Computed values

Within r2SCAN+rVV10, a surface Al atom (bonded to 5 O, and to O of the adsorbate; 1.9 Å below the adsorbate-free surface's top heavy atom) beside intact adsorbed SiMe3(OEt) on a-Al₂O₃ with OH coverage of 7.2 nm⁻² (coverage = 0.90/nm2) (remark: one small patch, and a learned potential made the glass; the surface is metastable, as it has a lower form) is found to have a d_min(Al–O) of 1.83 Å, a max. Al-O bond distance of 2.17 Å and a bond length between surface Al and adsorbate O of 1.99 Å.